Crystal & Space group & System & Method & Electron effective mass m* [m₀] \\
\hline
In5AlAg6O12 & P-31m & - & PBEsol & 0.32 \\
PbCs2GeI6 & P4/m & - & PBE & 0.18 \\
ordered Ba0.5Sr0.5CdAs2O7 & P1 & - & LDA & 0.36 \\
Bi4Te3S3 & - & sheet & PBEsol & 0.13 \\
ordered HfSn0.5Si0.5O4 & Immm & - & SCAN & 0.39 \\
ordered Ga0.6Al0.4N & Cm & - & PBEsol & 0.22 \\
CdI2-type GeI2 & - & nanosheet, 2 monolayers & PBE & 0.22 \\
ordered Li2TiSi0.5Ge0.5O5 & P-4m2 & - & PBEsol & 2.13 \\
ordered Ba0.5Sr0.5HfO3 & Cmmm & - & PBEsol+U & 0.48 \\
ordered In0.75Al0.25P & Amm2 & - & LDA & 0.09 \\
beta-GaS & - & nanosheet, 4 monolayers & LDA & 0.49 \\
Ba4F4I3Cl & I4mm & - & PBE & 0.55 \\
NaK3TeSeO8 & P3m1 & - & r²SCAN & 0.66 \\
In2TeSe & P63mc & sheet, 2 layers & PBEsol+D3 & 0.15 \\
orthorhombic PbO & - & nanosheet, 3 monolayers & r2SCAN+D3(BJ) & 0.34 \\
Zr4Co4Bi3Sb & P-43m & - & PBEsol & 1.61 \\